HSE06 hybrid DFT predicts that Ce1 Cl8 Li2 Pb1 (space group P1̄) has a theoretical least direct gap of 2.19 eV, a theoretical band gap with spin-orbit coupling of 2.01 eV and a theoretical least direct gap with spin-orbit coupling of 2.04 eV.
HSE06 hybrid DFT predicts that Cu3 S4 Sb1 (space group P4̄3m) has a theoretical band gap of 0.0 eV. When Cu3 S4 Sb1 (famatinite, I-42m) is measured, the band gap is 0.74 eV (298 K).
r2SCAN meta-GGA gives Ra2YBiO6 (space group Fm-3m) a highest NQR line (O) of 1.54 MHz.
r2SCAN meta-GGA gives Ni1 S3 Y4 (space group P2/c) a mean Bader charge (Y) of 1.72 e, a mean Bader charge (Ni) of -2.10 e and a mean Bader charge (S) of -1.60 e.
r2SCAN meta-GGA gives As2 La1 Ru2 (space group P4/nmm) a formation energy of -0.8 eV/atom.
r2SCAN+U gives Mn1 Ni2 O24 P6 V3 (space group P1) a net magnetic moment of 0.3 μB/atom.
r2SCAN meta-GGA predicts that Ge1 Ni9 Pt2 (space group P4/mmm) has a formation energy of -0.1 eV/atom.
r2SCAN shifted to the HSE06 gap gives Ca2P2O7 (space group C2/m) a refractive index at 589 nm (at 16° from c) of 1.60, a refractive index at 589 nm (at 27° from a) of 1.62 and a refractive index at 589 nm (along b) of 1.63. As measured, Ca2P2O7 (phase not stated) has a refractive index of 1.63 (at 589 nm, in the basal plane).
r2SCAN meta-GGA gives As1 Mn2 P1 (space group Pmma) a resistivity times mean free path along worst axis of 13.5 ×10⁻¹⁶ Ω m² and a spin polarisation of current of 46 %.
r2SCAN+rVV10 predicts that NiN2Se2 (space group C2/m) has a quadrupole coupling size (N) of 5.65 MHz, a highest NQR line (N) of 4.25 MHz, a field gradient Vzz (Se) of -3.67 ×10²¹ V/m² and a field gradient's asymmetry (Se) of 0.03.
r2SCAN meta-GGA gives Cs3 F6 K2 Rb1 (space group C2/m) an electron mass (along a) of 0.44 m_e, an electron mass (along b) of 0.44 m_e and an electron mass (normal to the ab plane) of 0.51 m_e.
r2SCAN meta-GGA predicts that C1 In1 Mn1 Y2 (space group P4/mmm) has an elastic constant (C11) of 190 GPa, an elastic constant (C12) of 15.8 GPa, an elastic constant (C13) of 53.2 GPa, an elastic constant (C33) of 166 GPa, an elastic constant (C44) of 73.0 GPa and an elastic constant (C66) of 36.3 GPa.